First-principles data

[r²SCAN+rVV10] Ba8W8C15 (P1): calculated Eg = 0.00 eV
[HSE06] Re2OsC (P63mc): calculated Eg = 0.00 eV
[r2SCAN] Cd2Zn3O5 (Cmc21): calculated Eg = 0.08 eV [lab value: Cd0.4Zn0.6O (alloy, wurtzite, P63mc): optical gap = 2.95 eV (direct, electrodeposited polycrystalline film, optical transmission)]
[HSE06] LiBa4LaIr2O12 (R-3m): calculated Eg = 1.76 eV
[r2SCAN] Mn4N3 (P4/mmm): calculated Eg = 0.00 eV
[r2SCAN] ReIrB2 (P-6m2), spin-unpolarized: calculated Eg = 0.00 eV
[r²SCAN+rVV10] NiSi2S5 (Cmcm): calculated Eg = 0.76 eV
[r2SCAN] Al6Ge (Cmcm): calculated Eg = 0.00 eV